DFT results

## TaPt2, (001) film, about 10 Å thick
HSE06 results
calculated band gap: 0.00 eV

## TeAsCl (space group P63mc), sheet, 5 layers
HSE06+D3(BJ) results
calculated band gap: 0.00 eV

## LaCdGa2Al4 (space group P4/mmm)
rSCAN results
calculated band gap: 0.00 eV

## dicobalt nitride(100) surface (space group Pnnm), 6.3 Å thick layer
HSE06 results
calculated band gap: 0.00 eV

## AgCu2Sn4, (10-11)-oriented film, ~7 Å thick, indexed on the ordered crystal's axes, outermost Sn replaced by In
PBEsol results
calculated band gap: 0.00 eV

## Zn3SeTe2(010) surface (space group Cc), 18.8 Å thick layer
r2SCAN+D4 results
calculated band gap: 1.98 eV

## K2TlBr3(001) surface (space group Immm), 20.9 Å thick layer
mTASK results
remark: doubtful: the result may have an error that comes from the set-up or the analysis
calculated band gap: 5.38 eV

## TlCuS (space group P4/nmm)
r2SCAN+rVV10 results
calculated band gap: 0.28 eV

## Y6RhZn5 (space group Cmmm)
PBEsol results
calculated band gap: 0.00 eV

## MgPb6S7 (space group C2/m)
HSE06 results
calculated band gap: 1.26 eV

## YIrSn (space group Pnma), (001) surface, 4.0 Å film
HSE12s results
calculated band gap: 0.00 eV

## ordered ScSe0.8S0.2(110) surface (space group I4/m), 12.0 Å thick layer
PBEsol results
calculated band gap: 0.00 eV

## MoNi2Si2 (space group P4/mbm), (100) surface, 16.8 Å film
HISS results
calculated band gap: 0.00 eV

## Mg5Sn2(010) surface (space group Ibam), 14.1 Å thick layer
PBEsol results
calculated band gap: 0.00 eV

## CaH4O2Cl2 (space group C2/m)
HSE06 results
calculated band gap: 7.07 eV

## Mn3CoNi4Al8 (space group I4/mmm)
rVV10 results
calculated band gap: 0.00 eV

## K2PbMoWO8 (space group R3m)
DD-PBE0 results
calculated band gap: 5.92 eV

## ordered Hf0.6Zr0.4SSe (space group Cm), 2D sheet, 1 layer thick
sX-LDA results
calculated band gap: 1.09 eV

## Tl2HfSe3 (space group P21/m), 2D sheet, 1 layer thick
HISS+SOC results
calculated band gap: 1.39 eV

## Cd2HgTe3, (010)-oriented film, thickness ≈ 14 Å, indexed as {110} in the underlying cubic cell
r²SCAN results
calculated band gap: 1.14 eV

## BaSI (space group C2/m)
HSEsol+SOC results
calculated band gap: 2.48 eV

## CaMgGe(001) surface (space group Pnma), 4.1 Å thick layer
HSEsol+SOC results
calculated band gap: 0.70 eV

## ordered Cd0.6Hg0.4S0.2Te0.8(11-20) surface (space group R3m), 9.0 Å thick layer
r²SCAN results
calculated band gap: 1.44 eV

## Ag2GeSTe2(010) surface (space group Cmc21), 10.9 Å thick layer
HSE12s results
calculated band gap: 1.24 eV